Simulation summary

formula; case; method; remark; atoms-in-molecules (AIM) charge on Al in the ground state [e]; Q_Bader of Al (final state, incl. core-hole charge) [e]
OH-terminated amorphous Al2O3 (7.2 OH nm⁻²); "surface Al atom (bonded to 5 O, and to O of the adsorbate; 1.9 Å below the adsorbate-free surface's top heavy atom) beside intact adsorbed MeSO3H, coverage 0.90 per nm²"; r²SCAN on r²SCAN+rVV10 geometries; "one small patch, and a learned potential made the glass; the surface is metastable, as it has a lower form; at best metastable, as a reacted form is lower"; 2.53; 2.98